Computed values

With r2SCAN meta-GGA, we obtain for BeAg2SnS4 (I-42m) (remark: without LO-TO splitting) a highest-frequency Γ mode without LO–TO splitting of 540 cm-1.
With DFT (PBEsol), we obtain for monoclinic Na2LaBiS4 (P2/m) (+1.5% uniaxial strain along [100]) (remark: without LO-TO splitting) a highest-frequency Γ mode without LO–TO splitting of 257 cm-1.